DFT results

Ga on Al's site next to a vacancy of Al in wurtzite AlN (P63mc) (charge -2, spin 1/2, about Cs symmetry, nucleus: N with 3 Al at 1.79 to 1.80 Å, 3.48 Å from the atom with the most spin, mean of 2 alike) was studied in PBEsol on HSE06 geometries, where its ¹⁴N isotropic hyperfine coupling constant equals 2.63 MHz, its ¹⁴N anisotropic hyperfine constant b (A∥ = a + 2b) equals 3.50 MHz, its ¹⁴N NQCC equals -0.35 MHz and its spin density integrated over the atom's Voronoi cell equals 0.077 electrons.